Within r²SCAN+rVV10, the reaction Si-H + H2 → Si-H + H2 of one molecule with one Si-H bond in a-SiC:H with 42 at.% H (modeled as Si₄₀C₄₄H₆₀) (at one 1.5 Å bond picked as typical, with the attacked Si bonded to 1 H and 3 C, and the leaving H to 1 Si, in the product) (remark: the glass is a bond-switching model) is found to have a distance from the attacked Si to the molecule's attacking H of 1.50 Å.
An O atom (bonded to 3 In and 1 Zn; 2.61 Å from the defect) at an O vacancy holding two H (charge +2; as one H on metal and a hydroxyl; the missing O was bonded to 3 In and 1 Zn; nearest metals Zn at 1.7 Å, In at 2.2 Å, In at 2.3 Å, In at 2.5 Å and Zn at 3.0 Å) in amorphous InGaZnO₄ was studied in LAK on r²SCAN geometries (remark: such values missed their lab check; a learned potential made the glass), where its quadrupole coupling C_Q of ¹⁷O equals 1.32 MHz.
The reaction SnCl4(g) + H* → SnCl3* + HCl(g) (exchange with a surface group; the two bonds swap partners) at a surface Si atom on (2×1) phase of H-covered Si(001) (2.36 nm² surface cell) was studied in HSE06-D3(BJ)//r²SCAN+rVV10 (remark: not checked against measurements; a higher saddle may lie on the way; other bonds change too), where its activation barrier (from the adsorbed state) equals 1.07 eV, its transition-state energy (relative to the separated reactants) equals 0.51 eV, its reverse barrier (from the adsorbed products) equals 1.41 eV and its overall barrier (largest rise from any state to a later one, desorption included) equals 1.07 eV.
Within B2GP-PLYP-D3(BJ)//ωB97X-D3(BJ), the gas-phase dissociative electron attachment e⁻ + TeH → Te⁻ + H (remark: not checked against measurements) is found to have a thermochemical threshold energy at 0 K of 0.81 eV.
the transition state of the gas-phase protolysis MoCl5 + (CH3)2NNH2 → Mo(CH3N(CH3)NH)Cl4 + HCl (doublet path) was studied in ωB97X-D3(BJ), where its H-Cl distance (forming bond) equals 1.51 Å and its H-Cl Mayer bond order (forming bond) equals 0.58.
The reaction Si2H5* + H* → SiH2* + SiH4(g) (elimination from an adsorbed fragment; the group's SiH3 leaves with the other site's H) at neighbouring atoms of two dimers in one row (Ge-Si2H5 and Ge-H) on otherwise H-saturated Si(001)(2×1) (2.36 nm² surface cell) was studied in r²SCAN+rVV10 (remark: not checked against measurements), where its activation barrier equals 2.30 eV and its reverse barrier (from the adsorbed products) equals 1.47 eV.
the gas-phase reaction MgEt2 + NH3 → MgEt(NH2) + C2H6 was studied in transition-state theory on ωB97M(2)//PBE0-D3(BJ) (remark: not checked against measurements; the barrier from the reactants' complex may be much higher), where its log10 of the rate per molecule in s⁻¹ under 100 Pa of the co-reactant (200 °C) equals 1.2, its log10 of the rate per molecule in s⁻¹ under 100 Pa of the co-reactant (300 °C) equals 1.4 and its log10 of the rate per molecule in s⁻¹ under 100 Pa of the co-reactant (400 °C) equals 1.7.
the gas-phase reaction H2O + Si(CH3)(OSiH3)3 → CH4 + Si(OH)(OSiH3)3 (second reactant: a molecular model of a methyl; surface modeled: a low-k organosilicate) was studied in r²SCAN-D4//ωB97X-D3(BJ) (remark: not checked against measurements), where its reaction enthalpy at 298 K equals -109.8 kJ/mol.
the aqueous half-reaction [RuF3(OH)(H2O)2] + H⁺ + e⁻ ⇌ [RuF3(H2O)3] was studied in r²SCAN-D4/SMD//B3LYP-D4 with 12 explicit outer waters (remark: the method's mean absolute error on like measurements is 0.30 V), where its standard reduction potential vs SHE equals 0.43 V.
Re on Si's site in beta-Si3N4 (P63/m) (net spin 1 μB at charge 0 and 0 μB at charge -1) was studied in HISS, where its mass-weighted displacement ΔQ between the charge states (0/-1) equals 1.69 amu^½ Å and its largest displacement of an atom between the charge states (0/-1) equals 0.11 Å.
Within r²SCAN+rVV10, Mg-doped polar orthorhombic Hf₀.₅Zr₀.₅O₂ (Pca2₁) with Mg on 6.25% of cation sites and charge-compensating vacancies on 3.12% of O sites ((001)-oriented film at +2% biaxial strain, single Hf₁₅Zr₁₅Mg₂O₆₂ special quasirandom structure) is found to have an effective coordination number of O of 3.3 and a mean bond length of O of 2.141 Å.
the O_N substitution in the TiN(001)/amorphous ZrO₂/TiN(001) sandwich containing 5.2 extra O per nm² (in the electrode, 4.3 Å from interface 1, coordinated by 6 Ti, 8.6×10¹³ cm⁻²) was studied in hybrid DFT (HSE06) (remark: one site in one model), where its Bader charge of the O atom equals -1.50 e.
atomic O adsorbed on Cu(100), with half a layer of Cl in fourfold hollows (c(2×2)) (coverage 0.99 per nm²) was studied in vdW-DF2 (remark: not checked against measurements), where its adsorption energy (negative if bound) equals -3.84 eV and its adsorption energy (against half a free O2 molecule) equals -1.14 eV.
C on B's site beside P on N's site in free-standing monolayer h-BN was studied in r²SCAN+rVV10 (remark: depends on the cell's size; a lower bound, as the guest's own compounds aren't counted; not checked against measurements), where its formation energy when neutral (B-rich, with C from graphite and P from black P) equals 4.88 eV and its formation energy when neutral (N-rich, with C from graphite and P from black P) equals 4.88 eV.
gaseous AsMe2 (name: dimethylarsenic) was studied in ωB97X-D3(BJ), where its zero-point energy equals 1.994 eV.
wurtzite AlN with La on 8.33% of the cation sites ((0001) film at -1% biaxial strain, one quasi-random Al44La4N48 cell) was studied in r²SCAN+rVV10 (remark: not checked against measurements), where its static permittivity perpendicular to c (at fixed strain) equals 9.29 and its static permittivity along c (at fixed strain) equals 11.15.
P21/c HfO₂ with 6.25% of the cations replaced by Er, charge-balanced by O vacancies at 1.56% site concentration (in-plane lattice fixed to the polar phase's (111) plane at 0% biaxial strain, most stable orientation of this phase, one Hf₃₀Er₂O₆₃ special quasirandom structure) was studied in DFT (r2SCAN) (remark: not checked against measurements; the monoclinic phase is strongly distorted), where its mean static permittivity (at fixed strain) equals 24.4, its static permittivity normal to the film (at fixed strain, with its long axis at about 55° to the film's normal, its twofold axis at about 55° to the film's normal and the normal within its acute angle) equals 21.9, its mean optical permittivity equals 4.48, its lowest principal static permittivity (at fixed strain) equals 15.9, its middle principal static permittivity (at fixed strain) equals 22.7 and its highest principal static permittivity (at fixed strain) equals 34.6.
a (001) rs-MgO/rs-BeO SL (5/1 cation-layer sequence, zero stress, sp. gr. P21) was studied in DFT-PBEsol (remark: not checked against measurements; functionals give different space groups), where its lowest zone-center optical phonon (24-atom cell, no LO-TO splitting) equals 125 cm-1 and its highest zone-center optical phonon (24-atom cell, no LO-TO splitting) equals 857 cm-1.
Within PBE0-D3(BJ)/SMD//B3LYP-D4, the aqueous cleavage of the Si-C bond of Si(OH)3-CH2NH2 (a cluster model of a low-k film, as made or after a plasma) by F⁻ (plus 3 explicit H2O, etchant conc. 1 M, proceeding associatively) (remark: this method missed its lab check) is found to have a Gibbs energy of the reactant complex relative to the separated reactants (25 °C) of 6.6 kJ/mol, a Gibbs energy of the first transition state relative to the separated reactants (Si-F forms, 25 °C) of 68.6 kJ/mol, a Gibbs energy of the intermediate relative to the separated reactants (adduct, 25 °C) of 51.7 kJ/mol, a Gibbs energy of the second transition state relative to the separated reactants (Si-C breaks and H transfer, 25 °C) of 112.1 kJ/mol and a Gibbs energy of the product complex relative to the separated reactants (25 °C) of -83.9 kJ/mol.
a Ga dangling bond back-bonded to three As atoms near the HfO₂/GaAs(110) interface (interface 1 (upper (110) face of GaAs under HfO₂), 0.9 Å into GaAs) was studied in hybrid DFT (HSE06) (remark: one site in one model; this method failed its lab check on Si and SiC), where its transition level above valence band of GaAs (+1/0) equals 1.03 eV, its transition level below conduction band of GaAs (+1/0) equals 0.22 eV, its transition level above valence band of amorphous HfO2 (+1/0) equals 4.51 eV, its transition level below conduction band of amorphous HfO2 (+1/0) equals 1.05 eV, its transition level above valence band of GaAs (0/-1) equals 1.08 eV and its transition level below conduction band of GaAs (0/-1) equals 0.17 eV.
TiI4 adsorbed on methylated a-SiO₂ (SiOCH model) with 2.8 Si-CH₃ and 1.4 OH per nm² (1.45 nm² supercell) was studied in transition-state theory on ωB97M-V//r²SCAN+rVV10 (remark: not checked against measurements; one patch of a glass that a learned potential made; the slab may have a lower form), where its Arrhenius activation energy of molecular desorption (250 °C) equals 0.57 eV, its log10 of the rate constant of molecular desorption in s⁻¹ (150 °C) equals 10.4, its log10 of the rate constant of molecular desorption in s⁻¹ (250 °C) equals 11.8 and its log10 of the rate constant of molecular desorption in s⁻¹ (350 °C) equals 12.6.
the gas-phase ion-pair formation e⁻ + LaCl2(NCO) → LaCl2⁺ + NCO⁻ + e⁻ was studied in PBE0-D3(BJ)//ωB97X-D3(BJ) (remark: not checked against measurements), where its thermochemical threshold energy at 0 K equals 7.68 eV.
Within TASK on r²SCAN geometries, SnO₂ (tetragonal, P42/mnm) with 6.25% W occupancy of the Sn site (1.7×10²¹ cm⁻³) (without spin-orbit coupling, periodic arrangement of neutral dopant atoms, undoped bulk r2SCAN cell dimensions) (remark: not checked against measurements; dopant states pin the Fermi level, so the carrier count is an estimate) is found to have a calculated mean energy of the majority-spin impurity band in the gap (above the valence band edge) of 2.28 eV, a calculated bottom of the majority-spin impurity band in the gap (above the valence band edge) of 2.18 eV, a calculated top of the majority-spin impurity band in the gap (above the valence band edge) of 2.35 eV, a filling of the majority-spin impurity band in the gap of 100 %, a share on W of the majority-spin impurity band in the gap of 74 % and a share on W's neighbors of the majority-spin impurity band in the gap of 8 %.
[Cd(H₂O)₇]²⁺ + C₂H₈N₂ = [Cd(C₂H₈N₂)(H₂O)₄]²⁺ + 3 H₂O (aqueous) (ligand, in any protonation state: ethylenediamine) was studied in ωB97M-V/SMD//B3LYP-D4 with 12 explicit outer waters (remark: this method missed its lab check; the method's mean absolute error on like measurements is 1.8 log units; a structure keeps a stray imaginary mode), where its log10 of the binding constant at 25 °C equals 8.7 and its standard Gibbs energy of reaction at 25 °C equals -49.8 kJ/mol.
the step in which adsorbed CH₃CH and adsorbed O react to give adsorbed CH₂CH and adsorbed OH on Rh(211) was studied in harmonic transition-state theory on r²SCAN+rVV10//rev-vdW-DF2 (remark: the same calculation in rev-vdW-DF2 missed its lab check on barriers; the slab's lower magnetic state isn't used), where its log10 of the forward rate constant in s⁻¹ (200 °C, per site at unit coverages) equals 3.6, its log10 of the forward rate constant in s⁻¹ (300 °C, per site at unit coverages) equals 5.1, its log10 of the forward rate constant in s⁻¹ (400 °C, per site at unit coverages) equals 6.1 and its log10 of the backward rate constant in s⁻¹ (300 °C, per site at unit coverages) equals 1.6.
an additional H atom in a-WN (averaged over the simulated samples, no tunneling contribution) was studied in RPBE + harmonic transition-state theory on rescaled r²SCAN geometries and vibrations (remark: not checked against measurements; for H in metallic glasses such barriers are mostly above the measured ones; a learned potential made the glass; may be off by several orders of magnitude), where its log10 of the diffusivity in m²/s (25 °C) equals -28.5, its log10 of the diffusivity in m²/s (100 °C) equals -24.0 and its log10 of the diffusivity in m²/s (400 °C) equals -16.1.
the gas-phase reaction CH2NH → HCN + H2 was studied in ωB97M(2)//PBE0-D3(BJ) (remark: the same calculation in ωB97M-V missed its lab check on main-group barriers), where its activation enthalpy at 298 K (one step) equals 407.1 kJ/mol.
Within DFT (LDA), zinc blende AlN with Mg on 4.17% of the cation sites and O on 4.17% of the anion sites (stress-free, one quasi-random Al46Mg2N46O2 cell) (remark: not checked against measurements) is found to have a lattice constant a of 4.351 Å.
Within r²SCAN+rVV10 with PBEsol's Born charges and ε∞, perovskite SrTiO3 with 6 Zr for Ti in 8 formula units (one quasi-random cell, stress-free, space group P21, pseudocubic axes a ≤ b ≤ c, single domain at 0 K and fixed strain) (remark: this method missed its lab check; the cell is polar, so this may be a frozen ferroelectric's response; omits the quantum motion that keeps real SrTiO3 non-polar) is found to have a lowest principal static permittivity of 35.3, a middle principal static permittivity of 43.7 and a highest principal static permittivity of 58.5.
an isolated pair of neutral Ca and Se atoms (lowest electronic state found, spin-unrestricted) was studied in scalar-relativistic r²SCAN, where its expectation value of S² (1.2 Å apart) equals 2.00, its expectation value of S² (1.3 Å apart) equals 0.20, its expectation value of S² (1.4 Å apart) equals 2.00, its expectation value of S² (1.5 Å apart) equals 2.00, its expectation value of S² (1.6 Å apart) equals 0.00 and its expectation value of S² (1.8 Å apart) equals 0.00.
Within LAK on r²SCAN geometries, a Zn atom (bonded to 4 O; 2.29 Å from the defect) at an O vacancy holding one H (charge -1; as H on metal; the missing O was bonded to 1 Ga and 3 Zn; nearest metals Zn at 1.4 Å, Zn at 1.4 Å, Zn at 1.6 Å, Zn at 3.4 Å and Zn at 3.4 Å) in a-In–Ga–Zn–O with cation ratio In:Ga:Zn = 1:3:6 (remark: such values missed their lab check; a learned potential made the glass; metals trap two of the electrons, and in HSE06 such forms are almost never as stable as charge +1) is found to have a quadrupole coupling C_Q of ⁶⁷Zn of 19.0 MHz.
Within PBEsol on r²SCAN geometries, Si substituting for W in amorphous W₄N (site-averaged) (remark: not checked against measurements; a learned potential made the glass) is found to have a substitution energy (against bulk Si and bulk W) of -0.64 eV.